GaLiSi₂O₆ [C2/c], substitutional magnesium on the lithium site (MgLi), in the growth that favours it most by r2SCAN with HSE06 band edges (remark: The perfect crystal gains by a distortion that a defect or a carrier set off in another calculation, so it is probably unstable at 0 K, and these numbers are for the undistorted form) -> formation energy with Fermi level at valence band top (charge +1) -3.63 eV, formation energy with Fermi level at valence band top (charge -1) 8.47 eV
SnMgAg₂S₄ [P4̄2m], magnesium-on-tin antisite defect (MgSn) by hybrid DFT (HSE06) -> transition level above valence band (+1/0) 0.04 eV, transition level below conduction band (+1/0) 1.55 eV, transition level above valence band (0/-1) 0.39 eV, transition level below conduction band (0/-1) 1.20 eV, transition level above valence band (-1/-2) 0.76 eV, transition level below conduction band (-1/-2) 0.83 eV